DFT results

Compound; Space group; Theory; Result
orthorhombic Ag5Ga4 intermetallic; Immm; r2SCAN; "4d-projected local density of states at the Fermi level per eV per silver atom 0.055; 4s-projected local density of states at the Fermi level per eV per gallium atom 0.13; 4p-projected local density of states at the Fermi level per eV per gallium atom 0.36"
HoAuPb; F-43m; r2SCAN; "5d-projected local density of states at the Fermi level per eV per holmium atom 0.070; 5d-projected local density of states at the Fermi level per eV per gold atom 0.005; 6s-projected local density of states at the Fermi level per eV per lead atom 0.00; 6p-projected local density of states at the Fermi level per eV per lead atom 0.021"